When rhombohedral ordered Sn₀.₆Ge₀.₁Si₀.₃ [R3m] (+3% biaxial strain parallel to (0001)) is calculated with MS0 (remark: doubtful: the k-mesh, or the interpolation on it, may be too coarse), the density of states within about 0.2 eV of the Fermi level is 0.067 states/eV per atom.
We ran AM05 on HfV2In [P4/mmm] (on the lattice of HfZr2In) and found that its density of states within about 0.2 eV of the Fermi level is 1.533 states/eV per atom, its spin polarisation near the Fermi level is -3.46 % and its largest spin moment on one atom is 1.532 μB.
When monoclinic Mn₃Pt₇ [C2/m] (uniaxial strain ε = -3% along [010]) is calculated with r2SCAN meta-GGA, the density of states within about 0.2 eV of the Fermi level is 0.701 states/eV per atom, the spin polarisation near the Fermi level is 12.53 %, the largest spin moment on one atom is 4.088 μB, the energy relative to the unstrained cell is 6.085 meV/atom and the uniaxial stress, positive in tension is -4.023 GPa.
We ran HSE06 hybrid DFT on monoclinic NbAl₆ [C2/m] (uniaxial strain ε = -1.6% along [001]) and found that its density of states within about 0.2 eV of the Fermi level is 0.334 states/eV per atom, its energy relative to the unstrained cell is 2.370 meV/atom and its uniaxial stress, positive in tension is -2.715 GPa.